When a complex of aluminum substituting for gallium and magnesium substituting for zinc in indium gallium zinc oxide (InGaZnO$_4$) (P2/m, monoclinic) (Ga and Zn ordered in rows, charge 0, atom: O with 1 Al at 1.80 Å, 1 Mg at 1.97 Å, 1 Zn at 1.98 Å and 1 Ga at 2.19 Å, 1.8 Å from the defect) is calculated with HSE06 ΔSCF on r²SCAN geometries (remark: such values missed their lab check), the O 1s binding energy shift with respect to the corresponding site in the pristine bulk is -0.19 eV and the O 1s XPS chemical shift vs. the mean of all oxygen sites in the defect-free crystal is -0.12 eV.